1. zinc-blende InP [F-43m, No. 216], vacancy–Cd defect pair (V_P–Cd_In), charge 0, atom: P with 1 Cd at 2.49 Å and 3 In at 2.54 to 2.55 Å, 2.5 Å from the defect: r²SCAN (remark: the vacancy's electrons may be shared out unevenly) P Bader charge q (ground state) -0.82 e, Bader charge difference Δq of P (defective minus pristine crystal) 0.00 e